Calculated properties

compound  space group  theory  result  lab value
Ba3Si4  P42/mnm  r²SCAN  B/G ratio 1.82; longitudinal speed of sound 3.95 km/s; shear-wave speed c_s 2.23 km/s; average sound velocity 2.48 km/s; T_D 234 K; minimum lattice thermal conductivity κ_min 0.47 W m-1 K-1  -
tetragonal Sr5Mg4In4  I4/m, no. 87  r²SCAN  PDOS(E_F) of strontium 4d orbitals per eV per atom of Sr 0.58; PDOS(E_F) of indium 5s orbitals per eV per atom of In 0.017; PDOS(E_F) of indium 5p orbitals per eV per atom of In 1.20  -
Li2SrNb2O7  Cmcm  r²SCAN  electron effective mass along [001] 0.33 m_e; electron effective mass along b 0.35 m_e  -
hexagonal Ta2GeB  P63/mmc, no. 194  r²SCAN  N(E_F) with SOC 0.42 per eV per atom  -
tetragonal Ca2ScIr4Ge3  P-4m2, no. 115  r²SCAN  DOS at the Fermi level 0.39 per eV per atom  -
cubic ScHfRhPd  F-43m, no. 216  r²SCAN  reflectance trough wavelength 480 nm; dip reflectance 26 %  -
LaSc2Cu2Ga2  R-3m  r²SCAN  C_abs/V of a small sphere in water (400–700 nm) 17 μm²/μm³; C_abs/V of a small sphere in water (700–1350 nm) 4.7 μm²/μm³  -
post-perovskite sodium magnesium fluoride  -  r2SCAN shifted to the HSE06 gap  refractive index n_a at 589 nm 1.37; n_b(589 nm) 1.37; refractive index along the c axis at 589 nm 1.36  NaMgF3 (neighborite): refractive index 1.364 (at 589 nm, single value for anisotropic crystal)
orthorhombic SrMgSn2  Pnma, no. 62  r²SCAN  intraband plasma frequency 1.69 eV; √⟨v_F²⟩ 4.10 ×10⁵ m/s; electrical resistivity times electron MFP 78.0 ×10⁻¹⁶ Ω m²; ħω_p,min 0.96 eV; ω_p,max 2.41 eV; ρ × λ (best axis) 43.5 ×10⁻¹⁶ Ω m²  -
Ni2Pt3Ga3  P63/mcm  r²SCAN  ε′(633 nm) -3.0; Im(ε) at 633 nm 21  -
trigonal CaYIrO6  P-31c, no. 163  r²SCAN  bulk modulus B_0 95 GPa  -
UTeO5  Pbcm  HSE06  calculated minimum direct energy gap 3.99 eV; calculated E_g^SOC 3.64 eV; calculated E_g^dir (with SOC) 3.66 eV  -